{"formula": "NaLiSO4", "sg": "I-4", "xc": "DFT (PBEsol)", "G_VRH [GPa]": 13.22, "Young's modulus E in the Hill approximation [GPa]": 35.47, "C11 [GPa]": 57.91, "C12 [GPa]": 26.91, "C13 [GPa]": 30.64}
{"formula": "Sn5Ge4Pb3", "sg": "Cm", "xc": "PET-OMat-S (machine-learned potential)", "G_VRH [GPa]": 18.54, "Young's modulus E in the Hill approximation [GPa]": 47.48, "isotropic Poisson ratio (VRH)": 0.281, "longitudinal sound velocity vl (polycrystalline) [km/s]": 3.143, "aggregate shear-wave velocity VS [km/s]": 1.736, "Debye temperature from elastic constants [K]": 178.0}
{"formula": "PbSi3C3Sn", "sg": "Pm", "xc": "PET-OMAD-S (machine-learned potential)", "remark": "doubtful: it relaxed to a cell whose proportions differ from the given one's by over 8%", "G_VRH [GPa]": 65.64, "Young's modulus E in the Hill approximation [GPa]": 165.2, "isotropic Poisson ratio (VRH)": 0.258, "longitudinal sound velocity vl (polycrystalline) [km/s]": 5.728, "aggregate shear-wave velocity VS [km/s]": 3.271, "Debye temperature from elastic constants [K]": 437.9}
{"formula": "K2CdCl2Br2", "sg": "I4/mmm", "xc": "DFT (PBEsol)", "G_VRH [GPa]": 8.04, "Young's modulus E in the Hill approximation [GPa]": 21.38, "C11 [GPa]": 42.21, "C12 [GPa]": 9.58, "C13 [GPa]": 12.32}